| Crystal | Case | Functional | Remark | Mean absolute ⁶⁷Zn NQCC (C_Q) over all Zn nuclei [MHz] | Mean absolute ⁶⁷Zn quadrupolar coupling constant C_Q over the 52 sites coordinated by 4 O atoms [MHz] | Mean absolute ⁶⁷Zn quadrupolar coupling constant C_Q over the 8 sites coordinated by 5 O atoms [MHz] |
|---|---|---|---|---|---|---|
| indium zinc oxide (amorphous, 1 In per 5 Zn) | 60 Zn atoms, pristine, quenched model 5 | DFT (r2SCAN) | such values missed their lab check; a learned potential made the glass | 18.9 | 19.8 | 13.4 |